HSE gives Ga4As2PBi (#111) a volume of 24.2 Å^3/atom.